Crystal  Symmetry  Case  Functional  Bulk modulus B_0 [GPa]  measured
germanium(IV) sulfide  P4₂/nmc  -  LDA  41  GeS2 (amorphous): bulk modulus 13.5 GPa
CaCdPH  R3̄m  in the unit cell of CaZnPH  r2SCAN  91  -
NiIn₂SnO₆  R3  -  SevenNet-l3i5 (machine-learned potential)  149  -
V₄Cr  R3̄m  -  MACE-MPA-0 (machine-learned potential)  219  -